Simulation summary

- amorphous InGaZnO<sub>4</sub> quenched at 3 K/ps, In atom (neighbours O at 2.12, 2.14, 2.15, 2.16, 2.25 and 2.29 Å; nearest metal Ga at 3.17 Å; 4.9 Å from the defect) at an O vacancy holding one H (charge 0; as H on metal; the missing O was bonded to 2 In and 1 Zn; nearest metals In at 1.9 Å, In at 2.1 Å, Zn at 2.1 Å, Ga at 3.3 Å and Zn at 3.4 Å): r2SCAN meta-GGA (remark: a learned potential made the glass; it may ionize in a larger cell; this form is never the stable one in HSE06) local s spin magnetization inside the PAW sphere 0.008 electrons, p contribution to the atom's net spin in its projector augmented-wave (PAW) sphere 0.003 electrons, local d spin magnetization in the PAW sphere 0.001 electrons